amorphous Ga-Zn oxide (Ga:Zn = 1:5), Zn atom (bonded to 4 O at 1.90 to 2.12 Å), defect-free, quenched sample 5 by HSE06 on r2SCAN geometries (remark: such values missed their lab check; a learned potential made the glass) => ⁶⁷Zn quadrupolar coupling constant C_Q 24.5 MHz
amorphous In-Ga-Zn-O (In:Ga:Zn = 1:3:2), Zn atom (bonded to 4 O; 3.73 Å from the defect) at an O vacancy holding one H (charge -1; as H on metal; the missing O was bonded to 2 Ga and 1 Zn; nearest metals Ga at 1.5 Å, Ga at 1.7 Å, Zn at 2.3 Å, Ga at 3.2 Å and Ga at 3.3 Å) by HSE06 on r2SCAN geometries (remark: such values missed their lab check; a learned potential made the glass; metals trap two of the electrons, and in HSE06 such forms are almost never as stable as charge +1) => ⁶⁷Zn quadrupolar coupling constant C_Q -20.5 MHz
amorphous In-Ga-Zn-O (In:Ga:Zn = 3:1:2), Zn atom (bonded to 4 O; 3.74 Å from the defect) at an O vacancy holding two H (charge 0; as two H on metals; the missing O was bonded to 2 In, 1 Ga and 1 Zn; nearest metals In at 2.0 Å, In at 2.2 Å, Ga at 2.3 Å, Zn at 2.8 Å and Ga at 3.3 Å) by HSE06 on r2SCAN geometries (remark: such values missed their lab check; a learned potential made the glass; includes a lasting rearrangement of the glass) => ⁶⁷Zn quadrupolar coupling constant C_Q 23.0 MHz
amorphous Ga-Zn oxide (Ga:Zn = 1:1), Zn atom (bonded to 4 O at 1.90 to 2.01 Å), defect-free, quenched sample 7 by HSE06 on r2SCAN geometries (remark: such values missed their lab check; a learned potential made the glass) => ⁶⁷Zn quadrupolar coupling constant C_Q 22.4 MHz
amorphous In-Zn oxide (In:Zn = 1:5), Zn atom (bonded to 4 O; 3.72 Å from the defect) at interstitial H (charge -1; as a hydroxyl; nearest metals Zn at 2.4 Å, Zn at 2.4 Å, Zn at 2.7 Å, Zn at 2.7 Å and Zn at 3.0 Å) by r²SCAN (remark: such values missed their lab check; a learned potential made the glass; it may ionize in a larger cell; metals trap two of the electrons, and in HSE06 such forms are almost never as stable as charge +1; includes a lasting rearrangement of the glass) => ⁶⁷Zn quadrupolar coupling constant C_Q -24.9 MHz, η (EFG) 0.71
gallium zinc oxide (amorphous, 1 Ga per 2 Zn), Zn atom (with a share of the trapped electrons; neighbours O at 1.95, 1.96 and 2.07 Å; nearest metal Zn at 2.45 Å; 1.98 Å from the defect) at an O vacancy holding one H (charge -1; as H on metal; the missing O was bonded to 1 Ga and 3 Zn; nearest metals Zn at 1.7 Å, Ga at 1.9 Å, Zn at 1.9 Å, Zn at 2.0 Å and Zn at 3.5 Å) by HSE06 on r2SCAN geometries (remark: such values missed their lab check; a learned potential made the glass; it may ionize in a larger cell; metals trap two of the electrons, and in HSE06 such forms are almost never as stable as charge +1) => ⁶⁷Zn quadrupolar coupling constant C_Q 18.6 MHz, η (EFG) 0.43
amorphous In-Ga-Zn-O (In:Ga:Zn = 2:1:3), Zn atom (bonded to 3 O; to 4 O without the defect; 2.60 Å from the defect) at interstitial H (charge +1; as a hydroxyl; nearest metals In at 2.5 Å, Zn at 2.6 Å, In at 2.6 Å, Zn at 2.7 Å and Zn at 2.8 Å) by HSE06 on r2SCAN geometries (remark: such values missed their lab check; a learned potential made the glass) => ⁶⁷Zn quadrupolar coupling constant C_Q 49.4 MHz
amorphous In-Ga-Zn-O (In:Ga:Zn = 1:1:4), Zn atom (neighbours O at 1.92, 1.93, 2.00 and 2.08 Å; nearest metal Zn at 2.96 Å; 2.37 Å from the defect) at interstitial H (charge +1; as a hydroxyl; nearest metals Zn at 2.4 Å, Ga at 2.4 Å, Zn at 2.6 Å, In at 2.7 Å and Ga at 2.8 Å) by LAK on r2SCAN geometries (remark: such values missed their lab check; a learned potential made the glass; includes a lasting rearrangement of the glass) => ⁶⁷Zn quadrupolar coupling constant C_Q 21.6 MHz, η (EFG) 0.67
indium zinc oxide (amorphous, 1 In per 2 Zn), Zn atom (bonded to 3 O; to 4 O without the defect; 1.66 Å from the defect) at an O vacancy with one H 2.6 Å away (charge -1; as H on metal; the missing O was bonded to 2 In and 1 Zn; the metals nearest to the vacant site are Zn at 1.7 Å, In at 1.7 Å, In at 1.9 Å, In at 3.2 Å and Zn at 3.7 Å) by r²SCAN (remark: such values missed their lab check; a learned potential made the glass; metals trap two of the electrons, and in HSE06 such forms are almost never as stable as charge +1) => ⁶⁷Zn quadrupolar coupling constant C_Q -9.5 MHz, η (EFG) 0.81
amorphous In-Ga-Zn-O (In:Ga:Zn = 1:3:6), Zn atom (bonded to 6 O at 2.08 to 2.46 Å), defect-free, quenched sample 6 by r²SCAN (remark: such values missed their lab check; a learned potential made the glass) => ⁶⁷Zn quadrupolar coupling constant C_Q -14.4 MHz, η (EFG) 0.40
amorphous In-Ga-Zn oxide (In:Ga:Zn = 4:2:3), Zn atom (bonded to 4 O; to 5 O without the defect; 2.33 Å from the defect) at an O vacancy with one H 3.7 Å away (charge -1; as H on metal; the missing O was bonded to 1 In, 1 Ga and 2 Zn; the metals nearest to the vacant site are Zn at 1.6 Å, In at 2.0 Å, In at 2.2 Å, Zn at 2.3 Å and Ga at 3.0 Å) by r²SCAN (remark: such values missed their lab check; a learned potential made the glass; it may ionize in a larger cell; metals trap two of the electrons, and in HSE06 such forms are almost never as stable as charge +1) => ⁶⁷Zn quadrupolar coupling constant C_Q 15.8 MHz, η (EFG) 0.85
amorphous InGaZnO4, Zn atom (bonded to 4 O; 3.39 Å from the defect) at an O vacancy with one H 3.5 Å away (charge -1; as H on metal; the missing O was bonded to 3 In and 1 Zn; the metals nearest to the vacant site are Zn at 1.5 Å, Zn at 1.7 Å, Zn at 1.8 Å, Zn at 2.4 Å and Zn at 3.2 Å) by LAK on r2SCAN geometries (remark: such values missed their lab check; a learned potential made the glass; metals trap two of the electrons, and in HSE06 such forms are almost never as stable as charge +1; includes a lasting rearrangement of the glass) => ⁶⁷Zn quadrupolar coupling constant C_Q -19.6 MHz
indium zinc oxide (amorphous, 5 In per 1 Zn), Zn atom (bonded to 4 O at 1.89 to 2.02 Å), defect-free, quenched sample 5 by r²SCAN (remark: such values missed their lab check; a learned potential made the glass) => ⁶⁷Zn quadrupolar coupling constant C_Q -23.2 MHz, η (EFG) 0.36
amorphous In-Ga-Zn-O (In:Ga:Zn = 3:2:1), Zn atom (bonded to 4 O; 1.88 Å from the defect) at an O vacancy with one H 6.8 Å away (charge +1; as H on metal; the missing O was bonded to 2 In, 1 Ga and 1 Zn; the metals nearest to the vacant site are Zn at 1.9 Å, In at 1.9 Å, Ga at 2.3 Å, In at 2.5 Å and In at 3.4 Å) by r²SCAN (remark: such values missed their lab check; a learned potential made the glass; includes a lasting rearrangement of the glass) => ⁶⁷Zn quadrupolar coupling constant C_Q 29.7 MHz, η (EFG) 0.61
amorphous In-Ga-Zn-O (In:Ga:Zn = 3:1:1), Zn atom (bonded to 4 O; 3.75 Å from the defect) at interstitial H (charge -1; as H on metal; nearest metals In at 1.8 Å, In at 2.0 Å, Ga at 3.2 Å, Zn at 3.3 Å and Ga at 3.5 Å) by r²SCAN (remark: such values missed their lab check; a learned potential made the glass; usually not the lowest form at this charge) => ⁶⁷Zn quadrupolar coupling constant C_Q 29.3 MHz, η (EFG) 0.74
amorphous Ga-Zn oxide (Ga:Zn = 2:1), Zn atom (bonded to 4 O at 1.88 to 2.37 Å), defect-free, quenched sample 5 by HSE06 on r2SCAN geometries (remark: such values missed their lab check; a learned potential made the glass) => ⁶⁷Zn quadrupolar coupling constant C_Q 39.3 MHz
amorphous In-Ga-Zn-O (In:Ga:Zn = 2:1:1), Zn atom (bonded to 5 O at 1.99 to 2.15 Å), defect-free, quenched sample 8 by HSE06 on r2SCAN geometries (remark: such values missed their lab check; a learned potential made the glass) => ⁶⁷Zn quadrupolar coupling constant C_Q 19.5 MHz
indium zinc oxide (amorphous, 1 In per 1 Zn), Zn atom (bonded to 4 O; 3.50 Å from the defect) at interstitial H (charge -1; as H on metal; nearest metals In at 1.8 Å, Zn at 2.6 Å, In at 3.1 Å, Zn at 3.1 Å and Zn at 3.1 Å) by LAK on r2SCAN geometries (remark: such values missed their lab check; a learned potential made the glass; usually not the lowest form at this charge) => ⁶⁷Zn quadrupolar coupling constant C_Q -19.6 MHz
amorphous In-Ga-Zn oxide (In:Ga:Zn = 1:2:1), Zn atom (bonded to 4 O at 1.88 to 2.06 Å), defect-free, quenched sample 5 by r²SCAN (remark: such values missed their lab check; a learned potential made the glass) => ⁶⁷Zn quadrupolar coupling constant C_Q 30.4 MHz, η (EFG) 0.40
amorphous In-Ga-Zn-O (In:Ga:Zn = 1:1:2), Zn atom (bonded to 4 O at 1.94 to 2.03 Å), defect-free, quenched sample 7 by HSE06 on r2SCAN geometries (remark: such values missed their lab check; a learned potential made the glass) => ⁶⁷Zn quadrupolar coupling constant C_Q 10.1 MHz
amorphous In-Ga-Zn-O (In:Ga:Zn = 5:1:6), Zn atom (bonded to 3 O and 1 H; to 4 O without the defect; 1.92 Å from the defect) at an O vacancy holding two H (charge 0; as two H on metals; the missing O was bonded to 4 Zn; nearest metals Zn at 1.9 Å, Zn at 1.9 Å, Zn at 1.9 Å, Zn at 2.2 Å and Ga at 3.5 Å) by HSE06 on r2SCAN geometries (remark: such values missed their lab check; a learned potential made the glass) => ⁶⁷Zn quadrupolar coupling constant C_Q 28.1 MHz
indium zinc oxide (amorphous, 2 In per 1 Zn), Zn atom (bonded to 4 O at 1.95 to 2.16 Å), defect-free, quenched sample 8 by HSE06 on r2SCAN geometries (remark: such values missed their lab check; a learned potential made the glass) => ⁶⁷Zn quadrupolar coupling constant C_Q -24.5 MHz
amorphous In-Ga-Zn-O (In:Ga:Zn = 2:1:2), Zn atom (bonded to 4 O at 1.99 to 2.09 Å), defect-free, quenched sample 5 by HSE06 on r2SCAN geometries (remark: such values missed their lab check; a learned potential made the glass) => ⁶⁷Zn quadrupolar coupling constant C_Q -11.1 MHz
indium zinc oxide (amorphous, 1 In per 3 Zn), Zn atom (bonded to 4 O; 3.19 Å from the defect) at an O vacancy holding one H (charge +1; as H on metal; the missing O was bonded to 2 In and 2 Zn; nearest metals Zn at 1.9 Å, Zn at 2.2 Å, In at 2.4 Å, In at 2.4 Å and Zn at 3.1 Å) by HSE06 on r2SCAN geometries (remark: such values missed their lab check; a learned potential made the glass) => ⁶⁷Zn quadrupolar coupling constant C_Q 22.6 MHz